Simulation summary

Task: estimate the r²SCAN + T-matrix and Boltzmann transport result for the S$_{\mathrm{C}}$ defect in 3C-SiC (No. 216) (net charge +1, 1 unpaired e⁻, 1E20 defects/cc, free-carrier scattering omitted) (remark: this method missed its lab check on dopants that give free carriers; the defect's scattering is probably a little low; leaves out scattering by the defect's spin or reorientation; sensitive to a small gap between the defect's levels).
Answer: mean defect-induced phonon scattering rate at 2 THz 0.084 ns⁻¹, mean defect-induced phonon scattering rate at 3 THz 0.49 ns⁻¹, mean defect-induced phonon scattering rate at 4 THz 2.0 ns⁻¹, mean defect-induced phonon scattering rate at 6 THz 39 ns⁻¹, mean defect-induced phonon scattering rate at 8 THz 150 ns⁻¹ and mean defect-induced phonon scattering rate at 12 THz 74 ns⁻¹